Calculated properties

r2SCAN+rVV10 run on α-quartz SiO2(0001) surface with 9.7 geminal silanols/nm², loss peak (mostly the O-H stretch of hydrogen-bonded OH bonded to Si) in the infrared difference spectrum (after less before, reacting groups only, field normal to the surface, 20 cm-1 line width) of the step O-H* + HfCl4 → O-HfCl3* + HCl, 1.4 nm² surface cell (remark: not checked against measurements; the product may have lower forms) finished: lost infrared intensity, normalised to one cell and quoted for a single line of matching height = 23 km/mol
HSEsol run on beta-gallium sesquioxide in C2/m, complex of tin substituting for gallium and zinc substituting for gallium (Sn(Ga)–Zn(Ga)), global-minimum configuration found for each charge state (remark: the pair may not be bound; the supercell may bias an open shell's anisotropy; not checked against measurements) finished: lowest diagonal component of the elastic dipole tensor in its principal axes, for charge state +2 and a Fermi level at the valence band edge (positive if it swells the crystal) = 10.0 eV, intermediate principal value of the elastic dipole tensor (positive = expansive) for charge state +2, Fermi level at the VBM = 14.6 eV, largest principal value of the elastic dipole tensor in charge state +2 with the Fermi level at the VBM (positive for lattice expansion) = 16.0 eV
TASK run on V_O + N near the interface of amorphous Al2O3 on beta-Ga2O3(-201), z = 0.7 Å into amorphous Al2O3, with z = 0 at interface 2 (remark: one site in one model; a metastable level in HSE06; the defect moves or rebonds away from this site; includes a wider rearrangement of the stack; an unsure charge correction; the same calculation in HSE06 missed its lab check) finished: (+4/+3) trap energy level above the β-Ga2O3 valence band (E_T − E_V) = 1.06 eV
LDA run on wurtzite ZnO with 25% Cd on the cation sublattice, film orientation (0001), biaxial strain -1%, one Zn36Cd12O48 SQS, switching path: uniform, via layered hexagonal (remark: the same calculation in r2SCAN+rVV10 missed its lab check; real films switch at far lower fields) finished: intrinsic coercive field from max. dE/dP along the path, forward switching = 44.9 MV/cm, E_c (intrinsic, max. path slope, backward) = 44.1 MV/cm
r2SCAN+rVV10 run on (11-20) surface of GaN, otherwise clean, reaction N2H4(g) + Cl* → N2H3* + HCl(g) (exchange with a surface group; the molecule's H atom bonds to the surface group's Cl atom, and the rest of the molecule stays on the surface) at a surface Ga atom, H* on a neighboring N, 1.14 nm² periodic cell finished: zero-point energy correction to the adsorption energy before reaction = 0.10 eV, zero-point energy correction to the reaction energy (separated reactants to separated products) = -0.14 eV
HSE06 on r2SCAN geometries run on amorphous 2:1:2 indium-gallium-zinc oxide, O atom (bonded to 3 In; 3.30 Å from the defect) at interstitial H (charge -1; as H on metal; nearest metals Ga at 1.6 Å, Ga at 1.9 Å, Zn at 3.1 Å, In at 3.1 Å and Ga at 3.4 Å) (remark: such values missed their lab check; a learned potential made the glass; usually not the lowest form at this charge; includes a lasting rearrangement of the glass) finished: ¹⁷O quadrupolar coupling constant C_Q = 4.14 MHz
r2SCAN+rVV10 run on Si0.5Ge0.5(100)-(2×1) at 1 ML H coverage (one H on each dimer atom), gain peak (mostly the N-C stretch of CH2 bonded to C and N) in the infrared difference spectrum (after less before, reacting groups only, field normal to the surface, 20 cm-1 line width) of the step Si-H* + Hf(NEtMe)4 → Si-Hf(NEtMe)3* + HNEtMe, 1.2 nm² surface cell (remark: not checked against measurements; one random arrangement of the alloy; the product may have lower forms) finished: increase in infrared intensity per cell (equivalent single line of the same height) = 20 km/mol
LAK with a full core hole on r2SCAN geometries run on amorphous indium gallium oxide with an atomic In:Ga ratio of 2:1, O atom (neighbours In at 2.08 Å (which has 5 O), In at 2.10 Å (6 O), In at 2.24 Å (6 O); 2.49 Å from the defect) at an O vacancy (charge 0; the missing O was bonded to 4 In; nearest metals In at 1.9 Å, In at 2.1 Å, In at 2.2 Å, In at 2.6 Å and In at 3.6 Å) (remark: such values missed their lab check; a learned potential made the glass; it may ionize in a larger cell) finished: O K-edge absorption onset shift relative to the same atom without the defect = -0.02 eV, O K-edge absorption centroid shift relative to the same atom without the defect = 0.02 eV
HISS run on near-interface V_Al, SiO2 on the polar faces of Al0.25Ga0.75N, 5.8 Å into the Al0.25Ga0.75N from interface 1, the metal face, (0001), of Al0.25Ga0.75N against SiO2, site bonded to 4 N (remark: one site in one model; the same calculation in HSE06 missed its lab check) finished: 0/-1 CTL relative to the Al0.25Ga0.75N VBM = 1.91 eV
rev-vdW-DF2 run on reaction Al(N(CH3)2)2(Me-amd)* → Al(N(CH3)2)(Me-amd)* + N(CH3)2* on Al-terminated Ni2Al3(10-11), Me-amd: N,N'-dimethylacetamidinate (remark: this method missed its lab check; the barrier may be far too high, as the path may not begin at the reactant's lowest pose) finished: activation energy from the adsorbed reactant = 0.87 eV, TS energy vs. gas-phase reactant = -2.33 eV
r2SCAN+rVV10//rev-vdW-DF2 run on CH3CHOH* on (CH3)3CN-precovered Mo(110), 2.9 (CH3)3CN nm⁻², supercell area of 1.75 nm² (remark: the same calculation in rev-vdW-DF2 missed its lab check on clean surfaces) finished: E_form (ref. CH4(g), H2O(g), H2(g)) = 1.37 eV
transition-state theory on r2SCAN+rVV10 run on hydroxylated rutile SnO2(110) with terminal OH at 4.7 nm⁻² and bridging OH at 4.7 nm⁻², reaction O-GaEt2* + H2O → O-GaEt(OH)* + C2H6 (co-reactant's ligand exchange; following O-H* + GaEt3 → O-GaEt2* + C2H6; the grafted Ga is bonded to one O and one OH of the surface), 1.29 nm² supercell (remark: this method missed its lab check on barriers; sensitive to the slab's thickness) finished: log10 r (r in s⁻¹ per free site), from the gas phase at 1 Torr and 100 °C = -3.8, log10 r (r in s⁻¹ per free site), from the gas phase at 1 Torr and 200 °C = -2.6, log10 r (r in s⁻¹ per free site), from the gas phase at 1 Torr and 300 °C = -1.8, log10 r (r in s⁻¹ per free site), from the gas phase at 1 Torr and 400 °C = -1.2, log10(k/s⁻¹) from the adsorbed state at 100 °C = -2.6, log10(k/s⁻¹) from the adsorbed state at 200 °C = 0.5
r2SCAN with half a core hole run on amorphous 2:1:1 indium-gallium-zinc oxide, O atom (neighbours Zn at 1.98 Å (which has 4 O), In at 2.11 Å (6 O), In at 2.18 Å (6 O), In at 2.19 Å (5 O); 2.28 Å from the defect) at an O vacancy (charge +2; the missing O was bonded to 3 In and 1 Zn; nearest metals In at 2.2 Å, In at 2.4 Å, In at 2.4 Å, Zn at 2.9 Å and Ga at 3.5 Å), broadening of 1 eV, energy axis shifted so the ZnO peak matches experiment (remark: such values missed their lab check; a learned potential made the glass; includes a lasting rearrangement of the glass) finished: onset energy of the oxygen K-edge NEXAFS spectrum at the 0.25 Mb level = 531.92 eV, E_centroid (O K-edge XAS, 528–548 eV) = 538.56 eV, energy of the 1st of 2 peaks in the oxygen K-edge X-ray absorption spectrum = 533.9 eV, energy of the 2nd of 2 peaks in the O K-edge XANES = 539.3 eV
PBEsol run on single ruthenium adatom on gold (111) subjected to 3% in-plane biaxial compression (remark: not checked against measurements) finished: lowest hopping diffusion barrier = 0.059 eV
PBEsol on r2SCAN+rVV10 geometries run on a shorted capacitor of wurtzite Al0.86B0.14N (0001) between N-ended NbN(111) electrodes, 8 cation planes thick, ordered alloy with zigzag chains of the rarer cation, rock-salt NbN strained to fit the film, single domain (remark: the same calculation in r2SCAN+rVV10 missed its lab check; an electrode reconstructed; an interface reacted; includes any change in the interface's bonding) finished: change in electron Schottky barrier height on polarization reversal (P away from minus toward the electrode) = 0.94 eV
r²SCAN run on C_O with added H near the a-HfO2/a-InGaZnO4 interface, z = 3.1 Å into amorphous InGaZnO4, with z = 0 at interface 1 (remark: one site in one model; a metastable level in HSE06; the glass itself may hold the carrier; the passivant doesn't stay bonded at the defect; includes a wider rearrangement of the stack; an unsure charge correction; its depth differs with its charge; the same calculation in HSE06 missed its lab check) finished: (+6/+5) charge transition level above the a-InGaZnO4 VBM = 0.01 eV
PBEsol run on Ta3B4 in Immm (remark: not checked against measurements) finished: electron-phonon coupling strength λ = 0.340, λ_tr along the a axis = 0.333, transport e-ph coupling strength in the b direction, λ_tr,b = 0.353, transport electron-phonon coupling constant λ_tr along c = 0.352, Allen-Dynes logarithmic average phonon frequency = 30.1 meV
B3LYP-D4/C-PCM run on second intermediate state on the reaction path for Ge–Si bond rupture by HF in water-solvated Ge(SiH3)(OH)2-SiH3 (cluster model for SiGe), 6 further explicit waters, etchant at 1 mol/L, associative path; at this point: with the bond broken and a new group on the center finished: Ge–Si_LG distance (LG: leaving group) = 4.090 Å, germanium–fluorine distance in the new bond = 1.798 Å, ∠(new bond, bond to LG) = 147 degrees
DD-PBE0 on HSE06 geometries run on wurtzite aluminium nitride, complex of lithium substituting for aluminum and a vacancy on the nitrogen sublattice (Li(Al)–V(N)), charge -2, spin 1/2, about Cs symmetry, nucleus: Al with 4 N at 1.86 to 1.91 Å, 5.86 Å from the atom with the most spin, mean of 2 alike finished: ²⁷Al quadrupolar coupling constant = -3.36 MHz, Voronoi atomic spin population ρ = 0.009 electrons
PBEsol run on 8-formula-unit BaTiO3 perovskite supercell with 1 Sc substituted for Ti and 1 F for O, most favorable arrangement found, cell and ions relaxed, space group Cm (No. 8), referred to pseudo-cubic axes a ≤ b ≤ c (remark: the same calculation in r2SCAN+rVV10 missed its lab check; the cell is polar, so this may be a frozen ferroelectric's response) finished: frequency of the a-polarised soft phonon = 156 cm-1, soft-mode frequency (E ∥ b) = 156 cm-1, soft-mode wavenumber along c = 151 cm-1, fractional soft-mode contribution to ε_ion along a = 0.18, soft-mode fraction of the ionic dielectric tensor component ε_ion,bb = 0.18, relative weight of the soft mode in the phonon part of the permittivity (E ∥ c) = 0.40
r2SCAN+rVV10 run on hydroxylated α-Al2O3(0001) slab bearing 15.3 bridging OH per square nanometer of surface, band of the bend of OH bonded to two Al (mixed with the rock of CH3 bonded to Si; the 3rd highest in wavenumber of 3 such; 5 modes per cell) at the reacting site before the step O-SiMe3* + Al2Me6 → O-Al2Me5* + SiMe4 (earlier: SiMe3(NMe2) binds at O-H and loses NMe2 as HNMe2), 1.4 nm² surface cell finished: relative weight of the specified vibration in the band = 57 %
ωB97X-D3(BJ) run on transition state of the gas-phase protolysis Pt(CH3O)(CH3)2Cp + CH3OH → Pt(CH3O)2(CH3)Cp + CH4, on the singlet potential energy surface finished: forming H–C bond length = 1.30 Å, forming-bond H-C Mayer BO = 0.53
r2SCAN molecular dynamics run on β-Si3N4(0001) with surface densities of 6.0 nm⁻² for OH and 6.0 nm⁻² for NH, one impact of a neutral 25 eV Ar atom, incident along the surface normal, path 1.51 Å from H at 1.1 Å above the top and 0.44 Å from H at 0.5 Å above the top, substrate at 0 K, depths relative to the highest host atom, positive downward (remark: one trajectory, not a mean) finished: projectile depth position (t = 1.2 fs) = -3.66 Å, projectile depth position (t = 7.1 fs) = -3.01 Å, projectile depth position (t = 13 fs) = -2.36 Å, projectile depth position (t = 19 fs) = -1.74 Å, projectile depth position (t = 24.9 fs) = -1.24 Å, projectile depth position (t = 26.6 fs) = -1.13 Å
HSE06 run on Si dangling bond (backed by three Si) with B in place of the Si near the interface of SiO2 on Si0.75Ge0.25(001) strained to Si, in the Si0.75Ge0.25, 0.8 Å away from interface 2 (remark: one site in one model; this method missed its lab check) finished: 0/-1 CTL relative to the Si0.75Ge0.25 VBM = 0.60 eV
r2SCAN+rVV10 run on sodium and gallium co-doped zinc blende ZnO, 8.33 at.% Na and 8.33 at.% Ga on the cation sublattice, zero external stress, random alloy modelled by one Zn40Na4Ga4O48 SQS finished: average QTAIM atomic charge of Zn = 1.28 e, average QTAIM atomic charge of Ga = 1.90 e, average QTAIM atomic charge of Na = 0.85 e, average QTAIM atomic charge of O = -1.29 e
r²SCAN run on Pt on Si's site near the interface of pseudomorphic Si0.75Ge0.25 on Si(001), Si0.75Ge0.25 side of interface 1, depth 2.1 Å, 4 Si first neighbours (remark: one site in one model; one charge is only metastable) finished: +1/0 CTL relative to the Si0.75Ge0.25 VBM = -0.06 eV, -1/-2 CTL relative to the Si0.75Ge0.25 VBM = 0.70 eV
rev-vdW-DF2 run on bare RuAl(110), ordered monolayer of C6H6O (R-OH → RO* + ½ H2, R = phenyl), 3.19 molecules per nm², 2 per cell (remark: not checked against measurements; r2SCAN+rVV10's magnetism here may be an artefact) finished: bare-substrate work function = 4.95 eV
ωB97M-V/SMD//B3LYP-D4 run on first transition state in the aqueous cleavage of the Si-O bond of Si(OH)3-OSi(NH2)3 (a cluster model of silicon oxynitride) by water, 3 further explicit waters, in pure water, associative path; at this point: Si-O forms finished: Si-O WBO (bond to leaving group) = 0.70, IAO net charge q(Si) of the central atom = 1.90 e, partial charge on the leaving oxygen from intrinsic atomic orbital analysis = -1.01 e, forming-bond Si–O Wiberg index = 0.22
HISS run on In vacancy near the interface of HfO2 on In-terminated InAs(001), 6.7 Å into the InAs from interface 2, the lower cation-terminated (001) face of InAs against HfO2, at a site bonded to 4 As (remark: one site in one model; the defect moves or rebonds away from this site; a broken-symmetry spin state; the same calculation in HSE06 missed its lab check) finished: effective correlation energy U_eff at charge state 0 = -0.43 eV, effective correlation energy U_eff at charge state -1 = -0.20 eV
PBEsol + non-self-consistent spin-orbit coupling on rescaled r2SCAN geometries run on Pt2Si in I4/mmm, free-standing 2.96 nm thick (101) film, 27 atomic layers, both faces Pt-terminated and cut 0.82 Å above the next Si layer, 300 K, current along [1-1-1] (remark: not checked against measurements) finished: ballistic-limit G/W = 16.9 G₀/nm, ballistic conductance per unit area = 0.443 ×10¹⁵ S/m², ratio of ballistic conductance per cross-sectional area to that of the bulk = 0.585, CRTA conductivity divided by the bulk value at identical τ = 0.432
r²SCAN run on hafnium metal (Hf) in P6_3/mmc, rhenium diffusing by the vacancy mechanism, Hf-site substitutional–vacancy pair, vacancy also on the Hf site finished: μ(Re) in the lowest-energy state = 0 μB, defect relaxation volume in the ground state = -18.4 Å3, d_min(Re-Hf) in the lowest-energy configuration = 2.78 Å
rev-vdW-DF2 run on SiFCH3(a) → CH3(a) + SiF(a), CoSi2(110), Co/Si termination (remark: this method missed its lab check) finished: activation energy from the adsorbed reactant = 0.92 eV